Simulation summary

crystal; space group; system; theory; remark; result
amorphous Si3N4 with 4.3 NH2 and 4.3 NH per 100 Å² of surface; -; "reaction [C6H3N3]H* + RuO4 → [C6H3N3]ORuO2(OH)* at a full inhibitor layer of benzotriazole (bound by benzotriazole + NH2* → C6H4N3* + NH3; 3.4 per nm²), 1.16 nm² supercell, gas pressure 10 Pa"; transition-state theory on HSE06-D3(BJ)//r2SCAN+rVV10; "not checked against measurements; its edge-sharing tetrahedra may be unusually reactive; one patch of a glass that a learned potential made; the slab has a lower form; with estimated vibrations"; "log10 of the net turnover frequency in s⁻¹ at 150 °C, neglecting competing reactions -2.3; log10 of the net turnover frequency in s⁻¹ at 250 °C, neglecting competing reactions -1.8; log10 of the net turnover frequency in s⁻¹ at 350 °C, neglecting competing reactions -1.4"
amorphous MoO3 with 4.1 OH per nm² (a model of molybdenum's native oxide); -; reaction O-H* + HfCp2Me2 → O-Hf(C5H5)Me2* + CpH (HfCp2Me2 = bis(cyclopentadienyl)dimethylhafnium), 1.46 nm² cell, gas at 10 Pa; transition-state theory on rev-vdW-DF2//r2SCAN+rVV10; "this method missed its lab check on sticking probabilities; an upper limit; from a constrained structure, not a true saddle; one patch of a glass that a learned potential made; with estimated vibrations"; decadic logarithm of the rate coefficient in s⁻¹ for reaction out of the adsorbed state at 250 °C 2.4
gas-phase dissociation PH2(iPr) → PH2 + iPr; -; -; CCSD(T)//ωB97X-D3(BJ); not checked against measurements; bond dissociation energy (BDE) at 0 K 2.84 eV
Si3Ge (P-4m2) doped with bismuth to 2.5×10²⁰ cm⁻³ (0.694% of the silicon sites); -; ordered alloy, periodic array of neutral dopants, site beside 2 Si and 2 Ge, at the undoped r2SCAN lattice, site symmetry mm2, no spin-orbit coupling; r2SCAN; "the same calculation in HSE06 missed its lab check; another form is close in energy, and other methods may prefer it"; "electron effective mass from the plasma frequency (undoped host, rigid bands, same n) 0.435 m0; unscreened plasma energy of the undoped host in the rigid-band approximation at the same electron concentration 0.892 eV"
the reaction Mo((CH3)3CN)2Cl2* + Al(CH3)2* → Mo((CH3)3CN)2Cl* + Al(CH3)2Cl* on Mo(110); -; -; rev-vdW-DF2; "a lower path, on which other bonds change too, may exist; the barrier may be far too high, as the path may not begin at the reactant's lowest pose; further bonds break past the saddle"; "Mo-Cl bond length in the transition state (breaking bond) 2.98 Å; Cl···Al distance in the TS geometry (bond making) 2.86 Å; magnitude of the imaginary frequency at the transition state in the rigid-slab approximation 98 cm-1; net charge on the adsorbate at the saddle point (Bader partitioning) -1.94 e; zero-point energy correction to the forward activation energy -0.04 eV"
germanium; -; O_Ge defect, spin-polarized, total moment 1 μB at charge state -1 and 0 μB at charge state -2; HISS; it has rearranged away from the named sites; "generalized coordinate change ΔQ, charge states -1/-2 2.60 amu^½ Å; max. atomic displacement, -1/-2 0.14 Å"
gas-phase dissociation Co(O2CH)⁺ → Co + O2CH⁺ (rearranged); -; -; ωB97M-V//ωB97X-D3(BJ); not checked against measurements; energy of dissociation at 0 K 3.98 eV
subsurface N_i in RuAl(100) (Al termination); -; nitrogen overlayer of 9.8 atoms/nm² (7 per cell), most loosely bound atom at its most stable interstitial site 2.15–4.3 Å deep, others left adsorbed; rev-vdW-DF2; -; "frozen-host frequency of the lowest-lying of the three vibrational modes of the nitrogen atom 451 cm-1; frequency ν of the second stiffest of the three localized N modes with the host held fixed 478 cm-1; highest of the three vibrational frequencies of N (host atoms fixed) 763 cm-1"
C11b WSi2 with Ti substituted on W sites at the (112)[1-10] symmetric tilt grain boundary; -; W-site substitution at the site of greatest compression, GB area per solute 0.82 nm²; r2SCAN; not checked against measurements; energy of the segregated solute minus that of the solute on a substitutional site in bulk WSi2 -0.09 eV
4H-silicon carbide; P6_3mc; Ti_Si-V_C pair, 4H polytype, charge -1, spin 1/2, on the hexagonal site of C and the quasi-cubic site of Si, about Cs symmetry, nucleus: C with 4 Si at 1.88 to 1.93 Å, 3.42 Å from the atom with the most spin, mean of 2 alike; r2SCAN on HSE06 geometries; -; Voronoi spin population of the atom 0.067 electrons
the gas-phase dissociation BCl2(acac) → BCl(acac) + Cl; -; acac: acetylacetonato; B2GP-PLYP-D3(BJ)//ωB97X-D3(BJ); not checked against measurements; bond dissociation energy (BDE) at 0 K 3.34 eV
the reaction Pt(CH3)2(CO)2* → Pt(CH2)(CH3)(CO)2* + H* on Si-terminated PtSi(011) (axes b < a < c); -; -; optB88-vdW//rev-vdW-DF2; this method puts whole depositions too far uphill; ΔE_rxn (species adsorbed separately) -0.81 eV
InGaZnO4 in a low-density amorphous state at 5.24 g/cm³; -; "O atom (bonded to 1 In, 1 Ga and 1 Zn; 2.70 Å from the defect) at interstitial H (charge -1; as H on metal; nearest metals Zn at 1.8 Å, In at 1.9 Å, In at 2.8 Å, Ga at 2.8 Å and In at 3.1 Å)"; r2SCAN; "such values missed their lab check; a learned potential made the glass; usually not the lowest form at this charge; the sign means little, as η is near 1"; "C_Q(¹⁷O) 4.50 MHz; EFG asymmetry parameter η 0.93"
γ′-Cu3Al; -; axes labelled so that a is shorter than b; PBEsol; -; "a-axis lattice constant 4.175 Å; b lattice parameter 5.1232 Å; unit-cell edge length c 4.4688 Å"
gas-phase dissociative ionization e⁻ + (SiMe2OMe)2O → CH3OSi(CH3)OSi(CH3)2OCH3 + CH3⁺ + 2 e⁻; -; parent molecule: 1,3-dimethoxytetramethyldisiloxane; ωB97M-V//ωB97X-D3(BJ); not checked against measurements; thermochemical threshold at 0 K 13.89 eV
OH-terminated amorphous HfO2 (6.7 OH nm⁻²); -; "HfCl4 adsorbed on a full inhibitor layer of ethanethiol (bound by EtSH + OH* → C2H5S* + H2O; 3.3 per nm²), less one molecule per cell,, simulation cell cross-section 1.19 nm²"; r2SCAN+rVV10; "not checked against measurements; includes a rearrangement of the surface; one patch of a glass that a learned potential made"; energy change on adsorption of the intact molecule (negative if bound) -2.08 eV